First-principles data

formula  space group  theory  site magnetic moment (max.) [μ_B]  magnetization [T]  magnitude of the spin polarisation of the Fermi-level density of states [%]  energy gain of the FM state over the most stable alternative spin configuration [meV per magnetic atom]
Mn6Sn2C  Fm-3m  r2SCAN  3.24  0.00  0.00  -95